Simulation summary

* RbNaTl2I4 [#10]: r2SCAN shifted to the HSE06 gap + spin-orbit coupling refractive index extrapolated to infinite wavelength 2.08, high-frequency dielectric constant 4.32, 589 nm refractive index 2.20, optical birefringence (λ → ∞) 0.013, optical anisotropy Δn (589 nm) 0.014, Abbe number 12
* RbTlPuSe3 [P21/m]: r2SCAN+rVV10 shifted to the HSE06 gap refractive index extrapolated to infinite wavelength 2.97, high-frequency dielectric constant 8.84, 589 nm refractive index 2.41, optical birefringence (λ → ∞) 0.650, optical anisotropy Δn (589 nm) 0.156, optical absorption edge at 1 μm⁻¹ (direct transitions only) 0.92 eV
* Rb3Sc(AsO4)2 [P-3m1]: r2SCAN shifted to the HSE06 gap refractive index extrapolated to infinite wavelength 1.70, high-frequency dielectric constant 2.88, 589 nm refractive index 1.72, optical birefringence (λ → ∞) 0.007, optical anisotropy Δn (589 nm) 0.007, Abbe number 50
* MgV4O4(PO4)4 [#2]: r2SCAN+U shifted to the HSE06 gap refractive index extrapolated to infinite wavelength 2.28, high-frequency dielectric constant 5.21, 589 nm refractive index 1.91, optical birefringence (λ → ∞) 0.502, optical anisotropy Δn (589 nm) 1.300, optical absorption edge at 1 μm⁻¹ (direct transitions only) 1.68 eV
* Rb2KNaBr4 [#10]: r2SCAN+rVV10 shifted to the HSE06 gap refractive index extrapolated to infinite wavelength 1.63, high-frequency dielectric constant 2.65, 589 nm refractive index 1.65, optical birefringence (λ → ∞) 0.003, optical anisotropy Δn (589 nm) 0.003, Abbe number 37
* Na4Ag2BiP [Amm2]: r2SCAN shifted to the HSE06 gap refractive index extrapolated to infinite wavelength 3.23, high-frequency dielectric constant 10.4, 589 nm refractive index 3.89, optical birefringence (λ → ∞) 0.743, optical anisotropy Δn (589 nm) 1.700, optical absorption edge at 1 μm⁻¹ (direct transitions only) 1.46 eV
* Bi3WO7 [#5]: r2SCAN+U shifted to the HSE06 gap refractive index extrapolated to infinite wavelength 2.58, high-frequency dielectric constant 6.67, 589 nm refractive index 3.02, optical birefringence (λ → ∞) 0.105, optical anisotropy Δn (589 nm) 0.678, optical absorption edge at 1 μm⁻¹ (direct transitions only) 1.72 eV
* Na2AmAtO6 [#148]: r2SCAN shifted to the HSE06 gap refractive index extrapolated to infinite wavelength 2.74, high-frequency dielectric constant 7.49, 589 nm refractive index 3.67, optical birefringence (λ → ∞) 0.137, optical anisotropy Δn (589 nm) 1.128, optical absorption edge at 1 μm⁻¹ (direct transitions only) 1.74 eV
* LaCu3Co4O12 [#204]: r2SCAN+U shifted to the HSE06 gap refractive index extrapolated to infinite wavelength 2.76, high-frequency dielectric constant 7.60, 589 nm refractive index 3.12, optical absorption edge at 1 μm⁻¹ (direct transitions only) 2.21 eV, calculated onset energy in excess of the band gap E_g 0.07 eV, optical absorption edge at 10 μm⁻¹ (direct transitions only) 2.74 eV
* Ni2Pt3O8 [#12]: r2SCAN+U shifted to the HSE06 gap refractive index extrapolated to infinite wavelength 2.50, high-frequency dielectric constant 6.23, 589 nm refractive index 2.63, optical birefringence (λ → ∞) 0.214, optical anisotropy Δn (589 nm) 0.245, Abbe number 13
* MnN2Br2 [#12]: r2SCAN+rVV10 shifted to the HSE06 gap refractive index extrapolated to infinite wavelength 1.74, high-frequency dielectric constant 3.02, 589 nm refractive index 1.77, optical birefringence (λ → ∞) 0.083, optical anisotropy Δn (589 nm) 0.087, Abbe number 37
* Na3LiZnFeO6 [#5]: r2SCAN+U shifted to the HSE06 gap refractive index extrapolated to infinite wavelength 2.79, high-frequency dielectric constant 7.78, 589 nm refractive index 2.42, optical birefringence (λ → ∞) 0.995, optical anisotropy Δn (589 nm) 1.054, optical absorption edge at 1 μm⁻¹ (direct transitions only) 1.24 eV